{"compound": "Ni₄PSi", "space_group": "Pnma", "method": "r2SCAN", "mass density [g/cc]": 7.40, "decomposition energy ΔE_d (compound minus competing phases) [meV/atom]": 23, "atomization energy per atom [eV atom⁻¹]": 4.95, "Fermi-level density of states [per eV per atom]": 0.35}
{"compound": "BiHgSb", "space_group": "P3m1", "method": "r2SCAN+rVV10", "mass density [g/cc]": 9.70, "decomposition energy ΔE_d (compound minus competing phases) [meV/atom]": 59, "atomization energy per atom [eV atom⁻¹]": 1.98, "Fermi-level density of states [per eV per atom]": 0.31}
{"compound": "10H-SiC", "space_group": "P3m1", "method": "r2SCAN+rVV10", "mass density [g/cc]": 3.23, "decomposition energy ΔE_d (compound minus competing phases) [meV/atom]": -324, "atomization energy per atom [eV atom⁻¹]": 6.59, "measured": "SiC (moissanite, P63mc): density 3.22 g/cm³ (single crystal); SiC (phase not stated): cohesive energy 283 kcal/mol (heat of vaporization)"}
{"compound": "Ca₈Fe₈La₈O₄₈RuSn₇", "space_group": "P1", "method": "HSEsol", "mass density [g/cc]": 6.20, "decomposition energy ΔE_d (compound minus competing phases) [meV/atom]": 28}
{"compound": "TbDy3Al8", "space_group": "R3m", "method": "r2SCAN", "mass density [g/cc]": 5.95, "decomposition energy ΔE_d (compound minus competing phases) [meV/atom]": 1, "Fermi-level density of states [per eV per atom]": 0.67}
{"compound": "BiGa₂₃N₂₄O₂₄Zn₂₄", "space_group": "Cm", "method": "r2SCAN", "mass density [g/cc]": 6.01, "atomization energy per atom [eV atom⁻¹]": 4.03}
{"compound": "P₂Sn₂Sr", "space_group": "R3̄m", "method": "r2SCAN+rVV10", "mass density [g/cc]": 4.99, "decomposition energy ΔE_d (compound minus competing phases) [meV/atom]": -25, "atomization energy per atom [eV atom⁻¹]": 3.82, "Fermi-level density of states [per eV per atom]": 0.03}
{"compound": "Mg₃O₈P₂", "space_group": "P1̄", "method": "r2SCAN", "mass density [g/cc]": 3.09, "decomposition energy ΔE_d (compound minus competing phases) [meV/atom]": 15, "atomization energy per atom [eV atom⁻¹]": 5.50, "measured": "Mg3O8P2 (farringtonite, P21/c): density 2.76 g/cm³ (calculated from X-ray cell)"}
{"compound": "HfO₄Ti", "space_group": "P4̄2₁m", "method": "r2SCAN", "mass density [g/cc]": 7.01, "decomposition energy ΔE_d (compound minus competing phases) [meV/atom]": 49, "atomization energy per atom [eV atom⁻¹]": 7.25, "measured": "HfO4Ti (Pbcn): density 7.21 g/cm³"}
{"compound": "chalcopyrite AlCuSe₂", "method": "r2SCAN+rVV10", "mass density [g/cc]": 4.83, "decomposition energy ΔE_d (compound minus competing phases) [meV/atom]": -35, "atomization energy per atom [eV atom⁻¹]": 4.05, "measured": "density 4.7 g/cm³ (chalcopyrite)"}
{"compound": "Ge₂Te₃", "space_group": "P3̄1m", "method": "optB86b-vdW", "mass density [g/cc]": 5.97, "decomposition energy ΔE_d (compound minus competing phases) [meV/atom]": 48, "Fermi-level density of states [per eV per atom]": 0.43}
{"compound": "Cd₂CuGaSe₄", "space_group": "I4̄2m", "method": "r2SCAN+rVV10", "mass density [g/cc]": 5.64, "decomposition energy ΔE_d (compound minus competing phases) [meV/atom]": 21, "atomization energy per atom [eV atom⁻¹]": 3.20}
{"compound": "Be₁₅Cu₈Ga₈InTe₃₂", "space_group": "P4̄", "method": "HSEsol", "mass density [g/cc]": 5.66, "decomposition energy ΔE_d (compound minus competing phases) [meV/atom]": 40}
{"compound": "scheelite-type NaO₄Re", "method": "r2SCAN", "mass density [g/cc]": 5.49, "decomposition energy ΔE_d (compound minus competing phases) [meV/atom]": -191, "atomization energy per atom [eV atom⁻¹]": 5.31, "measured": "density 5.24 g/cm³"}
{"compound": "defect chalcopyrite In₂Se₄Zn", "method": "r2SCAN+rVV10", "mass density [g/cc]": 5.41, "decomposition energy ΔE_d (compound minus competing phases) [meV/atom]": -19, "atomization energy per atom [eV atom⁻¹]": 3.28, "measured": "density 5.443 g/cm³ (tetragonal, calculated from measured lattice constants)"}
{"compound": "Ba2AlSe4", "space_group": "P21/c", "method": "r2SCAN+rVV10", "mass density [g/cc]": 4.83, "decomposition energy ΔE_d (compound minus competing phases) [meV/atom]": -7, "atomization energy per atom [eV atom⁻¹]": 4.53}
{"compound": "ZrGeTe3", "space_group": "Pnma", "method": "r2SCAN", "mass density [g/cc]": 5.40, "decomposition energy ΔE_d (compound minus competing phases) [meV/atom]": 43, "atomization energy per atom [eV atom⁻¹]": 3.91}
{"compound": "Cs8PbMg3(SeO4)8·24H2O", "space_group": "P-1", "method": "r2SCAN", "mass density [g/cc]": 3.08, "decomposition energy ΔE_d (compound minus competing phases) [meV/atom]": 4, "atomization energy per atom [eV atom⁻¹]": 3.71}
{"compound": "OReSc₃", "space_group": "C2/m", "method": "r2SCAN", "mass density [g/cc]": 6.91, "decomposition energy ΔE_d (compound minus competing phases) [meV/atom]": 21, "atomization energy per atom [eV atom⁻¹]": 5.87, "Fermi-level density of states [per eV per atom]": 0.54}
{"compound": "SiTi₈", "space_group": "I4/mmm", "method": "r2SCAN", "mass density [g/cc]": 4.61, "decomposition energy ΔE_d (compound minus competing phases) [meV/atom]": 78, "atomization energy per atom [eV atom⁻¹]": 4.84, "Fermi-level density of states [per eV per atom]": 1.28}
{"compound": "Br₂₅NaTc₁₂", "space_group": "P1̄", "method": "r2SCAN+rVV10", "mass density [g/cc]": 4.92, "decomposition energy ΔE_d (compound minus competing phases) [meV/atom]": -22, "atomization energy per atom [eV atom⁻¹]": 3.67}
{"compound": "BiSc₄Se₃", "space_group": "Pmmm", "method": "PBEsol", "mass density [g/cc]": 6.09, "decomposition energy ΔE_d (compound minus competing phases) [meV/atom]": 72, "Fermi-level density of states [per eV per atom]": 0.57}
{"compound": "As₄BaCsFe₄", "space_group": "P4/mmm", "method": "r2SCAN", "mass density [g/cc]": 5.75, "decomposition energy ΔE_d (compound minus competing phases) [meV/atom]": 25, "atomization energy per atom [eV atom⁻¹]": 3.81, "Fermi-level density of states [per eV per atom]": 0.58}
{"compound": "Hf₂N₃Ti", "space_group": "I4/mmm", "method": "OFR2", "mass density [g/cc]": 11.30, "Fermi-level density of states [per eV per atom]": 0.35}